Calculated properties

clean C54-TiSi2(001), surface Si atom (bonded to 4 Ti and 2 Si, and to Sn of the adsorbate; level with the adsorbate-free surface's top heavy atom) beside intact adsorbed Sn(NMe2)4, adsorbate coverage of 0.64 per nm² / r2SCAN ΔSCF on r2SCAN+rVV10 geometries (remark: its lab check passed, but had no case like this; the thin slab distorts; the surface is metastable, as it has a lower form; partly dissociated, with a bond stretched by over 18%; at best metastable, as a reacted form is lower) / EB(Si 2p3/2) (EF = 0, calibrated to one experimental line): 99.11 eV / Si 2p3/2 relative binding energy (substrate line set to zero): 0.14 eV / initial-state component of the Si 2p3/2 binding energy shift with respect to the substrate line: 0.33 eV / final-state (screening) contribution to the Si 2p3/2 binding energy shift from the substrate line: -0.19 eV
bare TiN (100) substrate, Si atom (bonded to 2 Cl, and to N and Ti of the surface) of intact adsorbed SiCl2, adsorbate coverage of 0.86 per nm² / PBEsol ΔSCF on r2SCAN+rVV10 geometries (remark: its lab check passed, but had no case like this) / EB(Si 2p3/2) (EF = 0, calibrated to one experimental line): 101.15 eV
pristine Si0.5Ge0.5(100) with buckled dimers in a p(2×2) arrangement, surface Si atom (bonded to 2 Si and Ge, and to Cl and Ti of the adsorbate; 0.7 Å below the adsorbate-free surface's top heavy atom) beside reacted TiCl4 (split into Cl3Ti (on Ge and Si) and Cl (on Si)), adsorbate coverage of 0.82 per nm² / PBEsol ΔSCF on r2SCAN+rVV10 geometries (remark: its lab check passed, but had no case like this; one random arrangement of the alloy; other products may be lower) / Si 2p3/2 core-level binding energy (CLBE, from the surface's pre-adsorption vacuum level, aligned to one measured peak): 105.03 eV / Si 2p3/2 relative binding energy (substrate line set to zero): 0.73 eV
bare 4H-SiC(11-20), surface Si atom (bonded to 3 C, and to C of the adsorbate; 0.1 Å below the adsorbate-free surface's top heavy atom; Si-C 1.80 to 1.94 Å, Si-adsorbate C 1.88 Å) beside intact adsorbed aniline, adsorbate coverage of 0.93 per nm² / r2SCAN ΔSCF on r2SCAN+rVV10 geometries / Si 2p3/2 core-level binding energy (CLBE, from the surface's pre-adsorption vacuum level, aligned to one measured peak): 104.74 eV / Si 2p3/2 relative binding energy (substrate line set to zero): -0.79 eV / initial-state component of the Si 2p3/2 binding energy shift with respect to the substrate line: -0.98 eV / final-state (screening) contribution to the Si 2p3/2 binding energy shift from the substrate line: 0.19 eV
amorphous InGaZnO4 with 6.9 OH per nm², Si atom (in Cl2HOSi; bonded to O and 2 Cl, and to O of the surface) of the adsorbed product of the step O-SiCl3* + H2O → O-SiCl2(OH)* + HCl (earlier: SiCl4 binds at O-H and loses Cl as HCl), coverage 0.86 per nm² / PBEsol ΔSCF on r2SCAN+rVV10 geometries (remark: its lab check passed, but had no case like this; one small patch, and a learned potential made the glass; the surface is metastable, as it has a lower form; the product may have lower forms) / Si 2p3/2 core-level binding energy (CLBE, from the surface's pre-adsorption vacuum level, aligned to one measured peak): 107.29 eV
bare MgO (100) substrate, Si atom (in a molecule with no bond to the surface; bonded to N and 3 C; one of 2 alike) of intact adsorbed SiMe3(NHSiMe3), adsorbate coverage of 0.71 per nm² / r2SCAN ΔSCF on r2SCAN+rVV10 geometries (remark: its lab check passed, but had no case like this) / Si 2p3/2 core-level binding energy (CLBE, from the surface's pre-adsorption vacuum level, aligned to one measured peak): 105.43 eV
pristine (010) facet of Pnma NiSi (smallest lattice constant b), Si atom (bonded to 2 F, and to 2 Si of the surface) of intact adsorbed SiF2, adsorbate coverage of 0.89 per nm² / PBEsol ΔSCF on r2SCAN+rVV10 geometries (remark: its lab check passed, but had no case like this; the thin slab distorts; the surface is metastable, as it has a lower form; at best metastable, as a reacted form is lower) / EB(Si 2p3/2) (EF = 0, calibrated to one experimental line): 100.99 eV / Si 2p3/2 relative binding energy (substrate line set to zero): 1.23 eV
pristine Pd(111), Si atom (bonded to 2 N and 2 C) of intact adsorbed SiMe2(NMe2)2, adsorbate coverage of 0.95 per nm² / r2SCAN ΔSCF on r2SCAN+rVV10 geometries (remark: its lab check passed, but had no case like this) / EB(Si 2p3/2) (EF = 0, calibrated to one experimental line): 101.50 eV
NH2/NH-terminated β-Si3N4(0001) with 6.0 NH2 nm⁻² and 6.0 NH nm⁻², Si atom (in Cl4H3N2Si2; bonded to 3 Cl and Si) of the adsorbed product of the step N-Si(SiCl3)Cl2* + N2H4 → N-Si(SiCl3)Cl(NHNH2)* + HCl (earlier: Si2Cl6 binds at N-H and loses Cl as HCl; SiCl3 = trichlorosilyl), adsorbate coverage of 0.67 per nm² / HSE06 ΔSCF on r2SCAN+rVV10 geometries (remark: its lab check passed, but had no case like this; the product may have lower forms) / Si 2p3/2 core-level binding energy (CLBE, from the surface's pre-adsorption vacuum level, aligned to one measured peak): 107.39 eV / Si 2p3/2 relative binding energy (substrate line set to zero): 2.71 eV
clean m-ZrO2(-111), Si atom (bonded to H and 3 C) of intact adsorbed SiHMe3, adsorbate coverage of 0.75 per nm² / r2SCAN ΔSCF on r2SCAN+rVV10 geometries (remark: its lab check passed, but had no case like this; at best metastable, as a reacted form is lower) / Si 2p3/2 core-level binding energy (CLBE, from the surface's pre-adsorption vacuum level, aligned to one measured peak): 105.90 eV
bare W(110), Si atom (bonded to C and 3 Cl) of intact adsorbed Si(nPr)Cl3, coverage 0.88 per nm² / PBEsol ΔSCF on r2SCAN+rVV10 geometries (remark: its lab check passed, but had no case like this; at best metastable, as a reacted form is lower) / EB(Si 2p3/2) (EF = 0, calibrated to one experimental line): 102.57 eV
F-terminated Si(100)-(2×1) (one F per dimer atom), surface Si atom (bonded to 3 Si, and to N of the adsorbate; 1.4 Å below the adsorbate-free surface's top heavy atom) beside reacted Ta(NMe2)5 (split into C8H24FN4Ta (with F from the slab, with no bond to the surface) and C2H6N (on Si)), adsorbate coverage of 0.85 per nm² / r2SCAN ΔSCF on r2SCAN+rVV10 geometries (remark: its lab check passed, but had no case like this; other products may be lower; less sure, as electrons probably drifted into a level that the hole pulls down) / Si 2p3/2 core-level binding energy (CLBE, from the surface's pre-adsorption vacuum level, aligned to one measured peak): 106.14 eV / Si 2p3/2 relative binding energy (substrate line set to zero): 0.60 eV / final-state (screening) contribution to the Si 2p3/2 binding energy shift from the substrate line: 0.47 eV